Q: What does PBEsol ΔSCF on r2SCAN+rVV10 geometries give for an Al atom (bonded to 3 C, and to O of the surface) of intact adsorbed AlMe3 on pristine monoclinic HfO2(001) (surface concentration Γ = 0.95 nm⁻²) (remark: not checked against measurements; the surface is metastable, as it has a lower form; at best metastable, as a reacted form is lower)?
A: The XPS chemical shift of Al 2p3/2 with respect to Al bound to 3 C in gaseous trimethylaluminium is -1.21 eV.

Q: What does r2SCAN+rVV10 give for a free-standing (110) film of 6 cation layers cut from rutile (P42/mnm) TiO2 (2×1 cell, bare, doped with 2 Lu for Ti and 1 O vacancy per 38 Å² cell, dopants in the second cation layer) (remark: not checked against measurements)?
A: The solution energy (taking up bixbyite Lu2O3 and giving off rutile TiO2) is 0.839 eV per Lu and the dopant-induced shift in the vacuum-level step ΔE_vac (dopant side minus far side) is 0.27 eV.

Q: What does HSE06-D3(BJ)//r2SCAN+rVV10 with a ωB97M-V cluster correction give for the reaction Si-H* + InMe3 → Si-InMe2* + CH4 (ligand exchange on a hydrogen-ended surface) on 4H-SiC(0001) with one hydrogen atom on every top Si atom (slab area 0.98 nm² per cell) (remark: not checked against measurements; on the hexagonally stacked one of this polytype's two terraces)?
A: The activation energy E_a measured from the adsorbed state is 2.02 eV, the transition-state energy relative to the separated reactants is 1.46 eV, the backward activation energy from the adsorbed product complex is 2.64 eV and the overall energy barrier including desorption (largest rise from any state to a subsequent one) is 2.02 eV.

Task: estimate the GGA-PBEsol result for the band of the Si-O stretch of OH bonded to Si (mixed with the motion of the slab's own bonds; bend of OH bonded to Si; the lower in wavenumber of 2 such; 2 modes per cell) at the reacting site after the step Mg-O-H* + HfCl4 → Mg-O-HfCl3* + HCl (earlier: MgCp2 binds at O-H and loses Cp as CpH, then H2O replaces the grafted group's Cp with OH, releasing CpH) on OH-terminated α-cristobalite SiO2(101) with 4.9 single Si-OH groups per nm² (supercell cross-section 1.6 nm²) (remark: the product may have lower forms).
Answer: mean internuclear distance r of the bonds taking part in the stretch 1.638 Å

Q: What does HSE06 ΔSCF give for a Ga atom (bonded to 3 N at 1.85 to 1.88 Å; 2.4 Å from the defect's centre; 4.6 Å into the GaN from the interface) (the lower in binding energy of 2 such) at an N vacancy (charge +3; 3.4 Å into the GaN from the interface) in a stack of SiO2 on GaN(1-100) (remark: atoms' shifts narrowly missed their lab check; one small model of the interface)?
A: The Ga 2p binding energy shift with respect to the same atom without the defect is 2.10 eV.

Q: What does TASK on r2SCAN geometries give for InGaZnO4 (R3m) with Si on 4% of the Ga sites (4.9×10²⁰ cm⁻³) (crystal with Ga and Zn in separate layers, periodic array of neutral dopants, at the undoped r2SCAN lattice, no spin-orbit coupling) (remark: not checked against measurements)?
A: The scattering potential of the dopant for conduction electrons (product of cell volume and r.m.s. matrix element, wave vector change 0.50 Å⁻¹, 0.80 eV from the band edge) is 31 eV Å³.

Q: What does ωB97M-V//PBE0-D3(BJ) give for the gas-phase reaction GaH2Me → GaH + CH4 (remark: not checked against measurements)?
A: The reaction free energy at 298 K and 1 bar is 11 kJ/mol, the reaction free energy at 500 K and 1 bar is -12 kJ/mol and the reaction free energy at 700 K and 1 bar is -33 kJ/mol.

Task: estimate the HSE06 on r2SCAN geometries result for an O atom (bonded to 3 Ga; 3.48 Å from the defect) at an O vacancy holding two H (charge 0; as two H on metals; the missing O was bonded to 1 Ga and 3 Zn; nearest metals Zn at 1.7 Å, Zn at 2.0 Å, Ga at 2.3 Å, Zn at 2.9 Å and Ga at 3.2 Å) in amorphous In-Ga-Zn oxide (In:Ga:Zn = 1:3:2) (remark: such values missed their lab check; a learned potential made the glass).
Answer: ¹⁷O quadrupole coupling constant (C_Q) 5.90 MHz

Q: What does r2SCAN+rVV10 give for (Ba, Mo) co-doped monoclinic HfO2 (P21/c) with 3.12% Ba and 3.12% Mo on the cation sites (zero stress, one Hf30BaMoO64 special quasirandom structure (SQS))?
A: The Bader charge of Ba (average) is 1.53 e, the Bader charge of Hf (average) is 2.72 e, the Bader charge of Mo (average) is 2.84 e and the Bader charge of O (average) is -1.34 e.

Task: estimate the DD-r2SCAN result for an interstitial H atom next to substitutional P on the Te site in zinc telluride (F-43m, No. 216) (lowest-energy configuration for each charge state) (remark: the pair may not be bound; not checked against measurements).
Answer: ΔV_rel (q = -2, E_F = E_V) -12.8 Å^3, relaxation volume of the defect with charge -2, electron chemical potential at the CBM -46.6 Å^3, biaxial strain coefficient of the defect formation energy ((001) plane, tensile positive), lowest value over all orientations, charge state -2, Fermi energy at the valence-band edge 21 meV/%, max. slope of formation energy vs. (001) biaxial tensile strain across orientational variants of the defect, q = -2, E_F = VBM 50 meV/%, lowest slope of formation energy vs. tensile strain among defect orientations, uniaxial stress along [110], charge -2, Fermi level at the valence band maximum 6 meV/% and formation energy change per unit tensile strain under [110] uniaxial stress, highest value over orientations, q = -2, E_F at the valence band maximum 31 meV/%

Q: What does r2SCAN molecular dynamics give for one impact of a neutral 35 eV Ar atom on initially bare Si(100), with buckled dimers (p(2×2)), after adding 10.2 Cl per nm² (incident along the normal, on a line that passes 1.55 Å from Cl 0.7 Å below the top and 1.81 Å from Cl 1.9 Å below the top, slab at 0 K, depths below the host's highest atom, negative above it) (remark: one trajectory, not a mean)?
A: The E_kin of the slab at 1 fs is 0.00 eV, the E_kin of the slab at 6 fs is 0.00 eV, the E_kin of the slab at 11 fs is 0.01 eV, the E_kin of the slab at 16.1 fs is 0.13 eV, the E_kin of the slab at 21.5 fs is 1.35 eV and the E_kin of the slab at 27.4 fs is 4.17 eV.

Q: What does HSE06 hybrid DFT give for an interstitial F atom next to substitutional Cd on the Ga site in wurtzite gallium nitride (charge -1, spin 1/2, about C1 symmetry, nucleus: Ga with 4 N at 1.88 to 1.95 Å, 1.88 Å from the atom with the most spin) (remark: the isotropic part lacks core polarization)?
A: The ⁶⁹Ga isotropic hyperfine coupling is -119 MHz and the ⁶⁹Ga anisotropic hyperfine parameter b (A∥ = a + 2b) is 6.03 MHz.

Q: What does optB86b-vdW on r2SCAN geometries give for Y diffusing by the vacancy mechanism in zirconium nitride (Fm-3m, No. 225) (Zr-site substitutional–vacancy pair, vacancy also on the Zr site) (remark: the same calculation in r2SCAN missed its lab check)?
A: The E_a for diffusion at constant c_v is 4.41 eV.

Q: What does HSE06 hybrid DFT give for interstitial hydrogen in amorphous indium silicon oxide (In:Si = 14:1) (Δμ = 0 relative to ½H2, E_F = CBM, sample 5 with 152 atoms) (remark: a learned potential made the glass; not checked against measurements)?
A: The formation energy of the energetically most favourable site, charge +1 is -1.68 eV and the ΔE_f(q = -1) at the lowest-energy site, with q = -1 limited to the hydride is 1.28 eV.

Task: estimate the HSE06 hybrid DFT result for C on O's site next to Sr on Hf's site in HfZrO4 (Pc) (polar orthorhombic phase, Hf and Zr in alternate (001) planes, charge +1, spin 1/2, on the O site with 2 Hf and 2 Zr at a mean 2.19 Å, about C1 symmetry, nucleus: Hf with 6 O at 2.04 to 2.18 Å and 1 C at 2.36 Å, 2.36 Å from the atom with the most spin) (remark: this charge is never the stable one; the isotropic part lacks core polarization).
Answer: ¹⁷⁷Hf A-tensor eigenvalue of smallest magnitude 1.14 MHz, principal component of A(¹⁷⁷Hf) with the second-largest magnitude -1.50 MHz and ¹⁷⁷Hf principal hyperfine coupling constant (largest in magnitude) 12.0 MHz

Q: What does optB86b-vdW give for a parallel heterobilayer of MgBr2 on HfSe2 with AbC BcA stacking (stacking listed bottom to top, anions in uppercase, layers strained to a common in-plane lattice constant) (remark: not checked against measurements)?
A: The E_v vs. top-surface vacuum level is -5.628 eV and the CBM energy referenced to the top-surface vacuum level is -5.027 eV.

Task: estimate the harmonic transition-state theory on rev-vdW-DF2 result for the Al(CH3)3* fragmentation step giving Al(CH3)2* + CH3* on an Rh(100) slab (remark: this method missed its lab check on barriers; it probably has a faster way to split).
Answer: log10 k_b (s⁻¹ per site, unit coverages) at 300 °C 9.7 and common logarithm of the reaction probability per molecule striking the surface from the gas at 300 °C 0.0

Q: What does LAK on r2SCAN geometries give for a Zn atom (neighbours O at 1.95, 1.96 and 1.97 Å; nearest metal Zn at 2.79 Å; 2.14 Å from the defect) at an O vacancy with one H 3.8 Å away (charge 0; as H on metal; the missing O was bonded to 1 In and 2 Zn; the metals nearest to the vacant site are Zn at 1.8 Å, In at 1.9 Å, Zn at 2.1 Å, Zn at 2.5 Å and Zn at 3.2 Å) in amorphous InGaZnO4 of low density (5.24 g/cm³) (remark: a learned potential made the glass; this form is never the stable one in HSE06)?
A: The spin-up minus spin-down s-electron count in the atomic PAW sphere is 0.005 electrons, the n_p↑ − n_p↓ within the atomic PAW sphere is 0.016 electrons and the l = 2 spin population in the atom's PAW augmentation sphere is 0.013 electrons.

Q: What does r2SCAN+rVV10 give for substitutional P on the Al site in Al4Sb3As (P-43m, No. 215) (alloy with ordered site occupancies)?
A: The QTAIM charge of the P atom with the defect in the +2 charge state is -0.42 e, the QTAIM charge of the P atom with the defect in the +1 charge state is -0.36 e and the QTAIM charge of the P atom with the defect in the 0 charge state is -0.30 e.

Task: estimate the ωB97X-D3(BJ) result for gas-phase silyl group transfer between AlF3 and Si2Cl6 producing Al(SiCl3)F2 and SiCl3F.
Answer: ΔS_r(T = 298 K, P = 1 bar) 24.1 J/(mol K) and vibrational zero-point term in Δ_rH 0.6 kJ/mol

Q: What does ωB97M-V/SMD//B3LYP-D4 give for OH⁻ attack on cluster-modeled low-k organosilicate (Si(CH3)(OH)2-OSiH3) in water with Si-O bond rupture (microsolvated with 1 extra H2O, 1 mol·L⁻¹ etchant, associative (via adduct)) (remark: this method missed its lab check; with so few waters the barrier may be far off)?
A: The gas-phase electronic contribution to ΔG‡ at 25 °C is 22.0 kJ/mol, the implicit solvation term in ΔG‡ (25 °C) is 27.9 kJ/mol, the ZPE part of the Gibbs barrier (25 °C) is -1.8 kJ/mol, the ΔH_therm contribution to ΔG‡(25 °C) is -2.9 kJ/mol and the activation entropy term −TΔS‡ at 25 °C is 7.7 kJ/mol.

Task: estimate the rev-vdW-DF2//r2SCAN+rVV10 result for the reaction Hf* + 4 F* + 2 pyridine(g) → Hf vacancy + HfF4(py)2(g) (py = pyridine) at a top Hf atom (originally bonded to 6 F) on amorphous HfOF2 (1.39 nm² cell) (remark: not checked against measurements; one site of one small amorphous model).
Answer: overall reaction energy per atom removed 0.25 eV

Task: estimate the GGA-PBEsol result for (Nd, Al) co-substituted perovskite BaTiO3 (3 Nd on Ba sites and 3 Al on Ti sites per 8 formula units) (single-domain crystal at 0 K modeled by one zero-stress SQS, strain held fixed, space group P1, pseudocubic lattice constants a ≤ b ≤ c) (remark: the same calculation in r2SCAN+rVV10 missed its lab check; the cell is polar, so this may be a frozen ferroelectric's response).
Answer: effective dielectric constant along the b axis over a ±1 MV/cm field range 131, field-induced polarization at 1 MV/cm along the b axis, for the stiffer field polarity 11.25 μC cm⁻², stored energy density at 1 MV/cm along the b axis for the stiffer field polarity 4.08 J/cm³, b-axis polarization induced by a 1 MV/cm field of the softer polarity 11.70 μC cm⁻² and b-axis energy storage density (ESD) at 1 MV/cm in the softer sense 4.43 J/cm³

Task: estimate the optB86b-vdW on r2SCAN geometries result for Ir on Ti's site in TiSi2 (Cmcm) (rich limits set by the pure elements or spontaneous vacancies, ignoring other compounds) (remark: not checked against measurements).
Answer: Ir impurity formation energy in the Ti-rich limit, referenced to bulk Ir 2.41 eV and Ir impurity formation energy in the Si-rich limit, referenced to bulk Ir 0.71 eV

Task: estimate the LAK ΔSCF on r2SCAN geometries result for an O atom (neighbours Ga at 1.83 Å (which has 4 O), Ga at 1.87 Å (4 O), Zn at 2.03 Å (4 O)) in amorphous Ga-Zn mixed oxide with a molar Ga-to-Zn ratio of 1:2 (quenched structure 6, no defects) (remark: not checked against measurements; a learned potential made the glass).
Answer: O 1s chemical shift in binding energy, referenced to the average of all O sites in the defect-free film 0.60 eV

Task: estimate the r2SCAN meta-GGA result for substitutional Si on the Al site next to substitutional Si on the Al site in B3 aluminum arsenide (charge 0, Cs symmetry, local vibrational mode: the highest of 6 found about its light atoms) (remark: the defect has a further local mode, which wasn't calculated; may lie within the host's longitudinal optical band).
Answer: vibrational frequency in the harmonic approximation 408 cm-1 and vibrational wavenumber in the harmonic approximation using a cell with 64 sites and a single k point 411 cm-1

Q: What does r2SCAN meta-GGA give for an O atom (bonded to 2 Ga and 1 Zn; 3.38 Å from the defect) at an O vacancy with one H 3.7 Å away (charge -1; as H on metal; the missing O was bonded to 1 Ga and 3 Zn; the metals nearest to the vacant site are Ga at 1.3 Å, Ga at 1.7 Å, Zn at 2.3 Å, Zn at 3.3 Å and Zn at 3.4 Å) in amorphous mixed oxide of indium, gallium and zinc in the atomic proportions 1:3:6 (remark: such values missed their lab check; a learned potential made the glass; metals trap two of the electrons, and in HSE06 such forms are almost never as stable as charge +1)?
A: The ¹⁷O quadrupole coupling constant (C_Q) is 4.83 MHz and the asymmetry parameter η of the electric field gradient tensor is 0.39.

Q: What does HSE06 hybrid DFT give for substitutional Mg on the B site next to substitutional C on the B site in h-boron nitride (P6_3/mmc, No. 194) (at the measured lattice, charge -1, spin 1/2, about C1 symmetry, nucleus: B with 3 N at 1.44 to 1.46 Å, 2.48 Å from the atom with the most spin) (remark: this charge is never the stable one)?
A: The ¹¹B quadrupolar coupling constant C_Q is 3.35 MHz, the η_Q is 0.10, the spin-up minus spin-down electron count in the atom's Voronoi cell is 0.044 electrons, the site-projected net spin of s character (PAW sphere) is 0.002 electrons and the N_p↑ − N_p↓ in the atom's PAW sphere is 0.024 electrons.

Task: estimate the r2SCAN meta-GGA result for S diffusion along the (10-11)[1-210] symmetric tilt grain boundary in hcp Ru (remark: this method missed its lab check).
Answer: solute segregation energy from the preferred site in bulk ruthenium (negative for binding) -1.07 eV

Task: estimate the PBE0-D3(BJ)//ωB97X-D3(BJ) result for gas-phase protolytic ligand exchange between PtF6 and CH3CH(CH3)OH forming Pt(CH3CH(CH3)O)F5 and HF (remark: the same calculation in ωB97M-V missed its lab check on activation energies; DFT didn't confirm the whole path; strong spin-orbit coupling is left out).
Answer: relative enthalpy of the triplet transition state for step 2 of 2 at 298 K (separated reactants = 0) -31.8 kJ/mol

Task: estimate the HSE06 on r2SCAN geometries result for an In atom (bonded to 5 O; 3.28 Å from the defect) at an O vacancy (charge 0; the missing O was bonded to 1 In, 1 Ga and 1 Zn; nearest metals In at 1.8 Å, Ga at 2.0 Å, Zn at 2.2 Å, In at 3.3 Å and In at 3.5 Å) in amorphous In-Ga-Zn oxide (In:Ga:Zn = 2:3:1) (remark: such values missed their lab check, which had only other elements; a learned potential made the glass; includes a lasting rearrangement of the glass; the sign means little, as η is near 1).
Answer: ¹¹⁵In NQCC (C_Q) -135 MHz

Q: What does DD-RSH-CAM give for an interstitial Mo atom in Ge4Se3S (P-1, No. 2) (alloy with ordered site occupancies) (remark: a lower state may be missing; a further charge may be stable; this method missed its lab check)?
A: The most positive stable charge state is 3 e.